Calculated properties

rearranged form of amorphous SiO2 with F, one impact of a neutral 25 eV Cl atom, incident along the normal, on a line that passes 0.56 Å from F 1.4 Å below the top and 0.92 Å from Si 2.3 Å below the top, slab at 0 K by r2SCAN molecular dynamics (remark: the slab is thin for this impact; one trajectory, not a mean; a learned potential made the glass) -> total kinetic energy of the atoms remaining at the end of the 246 fs trajectory 5.60 eV, rise in the system's potential energy when the run ends at 246 fs 10.16 eV, accumulated damping loss E_damp to the surrounding solid at the last time step (t = 246 fs) 9.18 eV
bare W(100) slab, one impact of a neutral 8 eV He atom, incident along the normal, on a line that passes 1.19 Å from W at the top and 1.11 Å from W 1.5 Å below the top, slab at 0 K by r2SCAN molecular dynamics (remark: one trajectory, not a mean) -> total kinetic energy of the atoms remaining at the end of the 127 fs trajectory 0.18 eV, rise in the system's potential energy when the run ends at 127 fs 0.24 eV, accumulated damping loss E_damp to the surrounding solid at the last time step (t = 127 fs) 0.05 eV
Si(100)-(2×1) surface with all dimers doubly occupied by Br (one per dimer atom), one impact of a neutral 15 eV Ar atom, incident along the normal, aimed at a point 0.1 Å from the middle of the widest gap between the top atoms, on a line that passes 1.90 Å from Si 1.2 Å below the top and 0.15 Å from Si 2.5 Å below the top, slab at 0 K by r2SCAN molecular dynamics (remark: the total energy wasn't well conserved; one trajectory, not a mean) -> total kinetic energy of the atoms remaining at the end of the 700 fs trajectory 5.10 eV, rise in the system's potential energy when the run ends at 700 fs 4.28 eV, accumulated damping loss E_damp to the surrounding solid at the last time step (t = 700 fs) 5.85 eV
pristine monoclinic HfO2(-111), one impact of a neutral 50 eV Ne atom, incident along the normal, aimed at a point 0.1 Å from the highest Hf atom, on a line that passes 1.69 Å from O at the top and 0.10 Å from Hf 0.9 Å below the top, slab at 0 K by r2SCAN molecular dynamics (remark: the pseudopotentials make the closest collision's repulsion too high; one trajectory, not a mean) -> total kinetic energy of the atoms remaining at the end of the 152 fs trajectory 5.85 eV, rise in the system's potential energy when the run ends at 152 fs 11.69 eV, accumulated damping loss E_damp to the surrounding solid at the last time step (t = 152 fs) 0.62 eV
bare Pt(111), one impact of a neutral 14.3 eV Xe atom, incident at 45° from the normal, on a line that passes 1.61 Å from Pt at the top and 1.20 Å from Pt at the top, slab at 0 K by r2SCAN molecular dynamics (remark: one trajectory, not a mean) -> total kinetic energy of the atoms remaining at the end of the 339 fs trajectory 2.58 eV, rise in the system's potential energy when the run ends at 339 fs 1.68 eV, accumulated damping loss E_damp to the surrounding solid at the last time step (t = 339 fs) 2.00 eV
free sheet of graphene, one impact of a neutral 35 eV Ar atom, incident along the normal, aimed at a point 0.1 Å from the middle of the widest gap between the top atoms, on a line that passes 1.32 Å from C at the top and 1.36 Å from C at the top, slab at 0 K by r2SCAN molecular dynamics (remark: one trajectory, not a mean) -> total kinetic energy of the atoms remaining at the end of the 169 fs trajectory 9.13 eV, rise in the system's potential energy when the run ends at 169 fs 21.45 eV, accumulated damping loss E_damp to the surrounding solid at the last time step (t = 169 fs) 2.96 eV